Calculated properties

| Compound | Space group | Case | Method | Remark | Substitution energy [eV] |
|---|---|---|---|---|---|
| LaZr4Se8 | R-3m, #166 | W_Zr (site 2 of 2), 1 out of 16 | optPBE-vdW | doubtful: it includes the strain energy of another functional's geometry | 3.89 |